Calculated properties

short-circuited capacitor of tetragonal P4mm PbZr0.5Ti0.5O3(001) with Co-terminated CoAl(001) electrodes, 17 cation planes thick, ending in (Zr,Ti)O2, ordered alloy, CsCl-type CoAl strained to fit the film, abrupt single-domain model, planes counted from the interface that the polarization points away from | r2SCAN+rVV10 (remark: not checked against measurements) | plane-resolved DOS at E = E_F in cation plane no. 13 6.6e-05 per eV per cation | plane-resolved DOS at E = E_F in cation plane no. 14 0.00029 per eV per cation | plane-resolved DOS at E = E_F in cation plane no. 15 0.0033 per eV per cation | plane-resolved DOS at E = E_F in cation plane no. 16 0.0076 per eV per cation | plane-resolved DOS at E = E_F in cation plane no. 17 0.12 per eV per cation
MFM capacitor of tetragonal (P4mm) PbZr0.5Ti0.5O3 (001) with its TiN(001) top and bottom electrodes shorted, 16 cation planes thick, ending in (Zr,Ti)O2 below and PbO above, ordered alloy, rock-salt TiN strained to fit the film, abrupt single-domain model, polarized toward the top interface, planes counted from the interface that the polarization points away from | r2SCAN+rVV10 (remark: not checked against measurements; the electrode is strained by up to 5.5%) | plane-resolved DOS at E = E_F in cation plane no. 13 0.0028 per eV per cation | plane-resolved DOS at E = E_F in cation plane no. 14 0.036 per eV per cation | plane-resolved DOS at E = E_F in cation plane no. 15 0.049 per eV per cation | plane-resolved DOS at E = E_F in cation plane no. 16 0.70 per eV per cation